Computed values

Task: estimate the HSE06 result for the (11-20) surface plane of delafossite CuAlO2 in No. 166 (film 8.5 angstroms in thickness).
Answer: E_surf 1.31 J/m2

Task: estimate the PBEsol result for the (010) surface plane of ordered Cd0.75Hg0.25Se in No. 31 (film 14.9 angstroms in thickness).
Answer: E_surf 0.24 J/m2

Task: estimate the r2SCAN result for the (001) surface plane of As3 Ru1 in No. 2 (film 3.9 angstroms in thickness).
Answer: E_surf 0.94 J/m2

Q: What does PBEsol give for the (10-10) surface plane of Al3 Ni2 Pt1 in No. 164 (film 10.8 angstroms in thickness)?
A: The E_surf is 1.95 J/m2.

Task: estimate the PBEsol result for the (100) surface plane of Au2 Ga1 La2 in No. 127 (film 11.8 angstroms in thickness).
Answer: E_surf 1.15 J/m2

Task: estimate the HSE03 result for the (010) surface plane of Hf3 In2 Pd1 Pt2 Zn1 in No. 38 (film 12.9 angstroms in thickness) (remark: doubtful: it includes the strain energy of another functional's geometry).
Answer: E_surf 1.81 J/m2

Task: estimate the MACE-MPA-0 (machine-learned potential) result for the (11-20) surface plane of Au1 In1 Sc1 in No. 187 (film 9.3 angstroms in thickness).
Answer: E_surf 0.97 J/m2

Q: What does HISS+SOC give for the (110) surface plane of Bi1 Ga1 Sn1 in No. 107 (film 12.2 angstroms in thickness) (remark: doubtful: it includes the strain energy of another functional's geometry)?
A: The E_surf is 0.28 J/m2.

Task: estimate the PET-OMat-S (machine-learned potential) result for the (11-20) surface plane of Ga1 Ti1 Zn1 in No. 187 (film 12.5 angstroms in thickness).
Answer: E_surf 1.30 J/m2

Task: estimate the r2SCAN+D3(BJ) result for the (11-20) surface plane of N1 Sc2 in No. 186 (film 6.4 angstroms in thickness) (remark: doubtful: the cells may differ in a second way, such as a distortion that only some of them made, so their differences needn't come from the stated change).
Answer: E_surf 1.98 J/m2

Task: estimate the MS-PBEl result for the (110) surface plane of In1 Nb1 Ti2 in No. 225 (film 9.2 angstroms in thickness) (remark: doubtful: it includes the strain energy of another functional's geometry).
Answer: E_surf 1.86 J/m2

Task: estimate the HSE06 result for the (100) surface of CdHgZnS3 in P21 (18.1 Å film).
Answer: E_surf 0.29 J/m2